Simulation summary

## β-tritin tetranitride
GGA-PBEsol results
softest optical mode frequency at q = 0 (negative if unstable): 28.56 1/cm

## Cu₂InAlS₄ (space group #164)
SevenNet-l3i5 (machine-learned potential) results
mean atomic volume: 21.1 Å3/atom

## HfPtS2Te2, sheet, +1.5% uniaxial strain along a shortest lattice vector
GGA-PBEsol results
remark: doubtful
mean density of states in a window of roughly ±0.2 eV centred on EF: 0.298 states/eV per atom

## ZnSnO3 (space group C2/m), +0.75% shear strain between [100] and [010]
DFT-LDA results
average electron effective mass: 0.13 m_0

## Cu₂GaAlO₄ (space group #164), +3.6% biaxial strain in the (10-10) plane, other dimensions held
GGA-PBEsol results
softest optical mode frequency at q = 0 (negative if unstable): 72.98 1/cm

## ordered ZnSe₀.₂Te₀.₈ (space group #44), +1.5% biaxial strain in the (001) plane
GGA-PBEsol results
mean atomic volume: 26.9 Å3/atom

## NbTi3Ge4Si4 (space group C2)
GGA-PBE results
remark: doubtful: it includes the strain energy of another functional's geometry
formation energy per atom: -0.47 eV per atom

## LaPb₂TaO₆ (space group #146), R3 order with 64% unlike pairs
GGA-PBEsol results
energy difference ΔE with respect to the R3̄ arrangement having 73% dissimilar-atom pairs: 28.09 meV/atom